DFT results

According to ωB97M-V/SMD//B3LYP-D4, Ge–N bond scission by HCl(aq) in the GeF3-NHGe(OH)3 cluster model of an oxidized Ge nitride surface (reactants plus 3 explicit H2O, preformed etchant complex conc. 1 M, associative mechanism) (remark: this method missed its lab check; no saddle was found, so a constrained structure stands in for it) has a Gibbs energy change from the separated reactants to the fifth transition state (Ge–N bond rupture) at 25 °C of -20.4 kJ mol⁻¹.